adsorbate-free W(110), W atom (in Cl3W; bonded to 3 Cl, and to 3 W of the surface) of reacted WCl5 (split into Cl3W (on W) and 2 × Cl (on W)), surface coverage 0.88 nm⁻² | RPBE ΔSCF on r2SCAN+rVV10 geometries (remark: its lab check passed, but had no case like this; other products may be lower; less sure for a transition metal in a compound) | binding energy of the W 4f7/2 photoemission line (zero at the Fermi level, calibrated using one measured line): 31.40 eV | W 4f7/2 core-level shift with respect to the substrate line: 0.01 eV